Calculated properties

rev-vdW-DF2 run on a-SiO2 with 4.1 surface OH sites per nm², band of the umbrella of CH3 bonded to Si (2 modes per cell) at the reacting site after the step O-H* + O-SiMe2(NMe2)* → (O)2SiMe2* + HNMe2 (earlier: SiMe2(NMe2)2 binds at O-H and loses NMe2 as HNMe2), cell area 1.5 nm² (remark: such values missed their lab check in r2SCAN+rVV10; one small patch, and a learned potential made the glass; the product may have lower forms) finished: harmonic wavenumber (intensity-weighted mean) = 1249 cm-1
r2SCAN meta-GGA run on InGaZnO4 (amorphous, low density, 5.53 g/cm³), 14 non-hydroxyl O atoms (those within 4 Å of the defect) at interstitial H (charge -1; as a hydroxyl; nearest metals In at 2.6 Å, Ga at 2.6 Å, Ga at 3.1 Å, In at 3.3 Å and Ga at 3.4 Å) (remark: not checked against measurements; a learned potential made the glass; metals trap two of the electrons, and in HSE06 such forms are almost never as stable as charge +1; without the cell's charged background, about 0.2 eV higher per unit of positive charge) finished: mean initial-state O 1s binding-energy shift (relative to the same atoms without the defect) = -0.02 eV
ωB97M(2) with measured sublimation enthalpies run on reaction Ru(cymene)(chd)(g) + 7 HCOOH(g) → Ru(s) + 14 CO(g) + 9 CH4(g), chd: 1,3-cyclohexadiene, cymene: p-cymene (remark: the same calculation in ωB97M-V missed its lab check) finished: reaction enthalpy at 298 K = 3.45 eV
r²SCAN-D4//PBE0-D3(BJ) run on the gas-phase reaction SiH3(hfac) → SiH3 + hfac, hfac: hexafluoroacetylacetonato (remark: not checked against measurements) finished: bond dissociation enthalpy at 298 K = 378.2 kJ/mol
DD-PBE0 on HSE06 geometries run on monoclinic HfO2 (space group P2_1/c), Ti-vacancy pair (TiHf–VO), charge +1, spin 1/2, on the O site with 3 Hf at a mean 2.08 Å, about C1 symmetry, nucleus: Ti with 6 O at 1.96 to 2.28 Å, part of the defect and with the most spin (remark: transition-metal guests' couplings missed their lab check; the orbital term is left out, and may be large) finished: axial ⁴⁷Ti hyperfine coupling b (A∥ = a + 2b) = 16.2 MHz
transition-state theory on ωB97M-V//r²SCAN+rVV10 run on β-Si3N4(0001) with 6.0 × 10¹⁴ cm⁻² OH and 6.0 × 10¹⁴ cm⁻² NH, reaction N-H* + hexyne → N-(hexyne·H)* (hexyne = 3-hexyne), surface cell area 1.50 nm², p = 10 Pa (remark: r2SCAN+rVV10 missed its lab check on sticking probabilities; a higher saddle may lie on the way; an unconfirmed saddle; the slab has a lower form; with estimated vibrations) finished: log10 of the rate constant of the reaction from the adsorbed state in s⁻¹ (250 °C) = -25.2
r²SCAN+rVV10 run on a free-standing (111) film of 5 cation layers cut from monoclinic (P21/c) ZrO2, 1×2 cell, bare (remark: not checked against measurements; the k-mesh can miss a band edge) finished: electron affinity (from the bulk band edge, mean of both faces) = 3.06 eV
rev-vdW-DF2 run on Mo on W's site in free-standing monolayer 2H-WS2 finished: most stable charge with Fermi level in mid gap = 0.00 e